Calculated properties

According to QSGW, chalcopyrite As₂GeZn (at the r2SCAN geometry) has a theoretical band-gap energy of 1.29 eV. When it is measured, the band gap is 1.15 eV. At the r²SCANh level, CsLaO₁₂P₄ (space group No. 4) (at the r2SCAN geometry) shows a theoretical band-gap energy of 6.97 eV.